Compound, Symmetry, Method, Result
triclinic Ca2AgIrO6, No. 1, r²SCAN, slope of E_g versus pressure 13.0 meV/GPa; calculated volumetric deformation potential of the energy gap -1.16 eV; calculated a_V (lowest direct gap) -1.48 eV; logarithmic derivative of the magnetic moment with respect to volume 0.32; bulk modulus under hydrostatic loading 89.4 GPa
rhombohedral KNi(CO3)2, No. 148, HSE, calculated band gap 0.00 eV
tetragonal CoRuGa2, No. 123, r²SCAN, "optical dielectric constant (real part, 633 nm) -0.53; imaginary relative permittivity (2nk) at 633 nm 15"
monoclinic Ag2MgCl6, No. 14, r2SCAN+rVV10, V_zz at the Ag nucleus -8.01 ×10²¹ V/m²; η_Q(Ag) 0.11; V_zz at the Mg nucleus 1.90 ×10²¹ V/m²; η_Q(Mg) 0.15; absolute value of the nuclear quadrupole coupling constant of magnesium 9.16 MHz; highest nuclear quadrupole resonance frequency of magnesium 2.74 MHz
hexagonal Ca2CuZn2Sb3, No. 194, r2SCAN+rVV10, mean atomic volume 24.3 Å3/atom
NbNiAl, Imma, r²SCAN, maximum ρλ over the transport axes 23.6 ×10⁻¹⁶ Ω m²
rhombohedral Cu2SF, No. 166, r²SCAN, 3d-projected electron count per Cu site in the occupied bands 9.6; mean energy of the filled copper 3d states measured from the Fermi level -2.13 eV; 3p-projected electron count per S site in the occupied bands 4.9; mean energy of the filled sulfur 3p states measured from the Fermi level -4.40 eV; 2p-projected electron count per F site in the occupied bands 5.8; mean energy of the filled fluorine 2p states measured from the Fermi level -4.37 eV
La3RuAl3Si2, P-62m, r²SCAN, La-5d N(E_F) per eV per La atom 0.68; La-4f N(E_F) per eV per La atom 0.051; Ru-4d N(E_F) per eV per Ru atom 0.66; Al-3p N(E_F) per eV per Al atom 0.30; Si-3p N(E_F) per eV per Si atom 0.13
Ca2ScZrAs4, P2/m, r²SCAN, nearest-neighbour Zr–As distance 2.74 Å; nearest-neighbour Sc–As distance 2.76 Å; nearest-neighbour Ca–As distance 2.95 Å
Y3Fe2Ir4, P-1, r²SCAN, nearest-neighbour Fe–Ir distance 2.55 Å; nearest-neighbour spacing d(Fe–Fe) 2.56 Å; nearest-neighbour Y–Ir distance 2.95 Å
hexagonal Hg3AsS4Cl, No. 186, r²SCAN, absolute value of the nuclear quadrupole coupling constant of chlorine 1.39 MHz; highest nuclear quadrupole resonance frequency of chlorine 0.697 MHz
monoclinic Sc4CTe2S, No. 10, r²SCAN, unscreened intraband plasma energy 2.50 eV; minimum Drude plasma frequency over polarization directions 1.47 eV; ħω of the lowest plasmon 17.68 eV; fraction of incident sunlight absorbed by an opaque specimen 62 %; visible transmittance T_vis at a film thickness of 10 nm 45 %; width of the photon-energy range with hyperbolic dispersion 0.00 eV
tetragonal Cs2CoI5, No. 107, r2SCAN+U+rVV10, electron effective mass in the ab plane 0.75 m0; electron m* (∥ c) 8.9 m0
Ca2NAt, R-3m, r²SCAN, effective hole mass parallel to the ab plane 0.52 m0; hole effective mass along [001] 1.5 m0
rhombohedral Ca2BiS, No. 166, r2SCAN+rVV10, wavelength of the reflectance dip 490 nm; reflectance at the dip minimum 18 %
La6As2Te3S, C2/m, r2SCAN+rVV10, elastic stiffness constant C46 -11.5 GPa